1. hexagonal Hf6RuIn2 (P-62m), substitutional Zn impurity at the In site (Zn_In), 1 in 6: BEEF-vdW substitution energy E_sub 0.2 eV
2. Sr3Pd7In2 (R-3m), Na substituting for Sr (20-fold site), 1 in 12: r2SCAN+SOC (remark: doubtful: it includes the strain energy of another functional's geometry) substitution energy E_sub 0.7 eV
3. Mg9Si5 (P63/m), Mn substituting for Si (site 3 of 3), 1 in 10: r2SCAN substitution energy E_sub 2.1 eV
4. tetragonal TaPd (P4/nmm), substitutional Zr impurity at the Ta site (Zr_Ta), 1 in 16: r2SCAN+SOC (remark: doubtful: it includes the strain energy of another functional's geometry) substitution energy E_sub -0.6 eV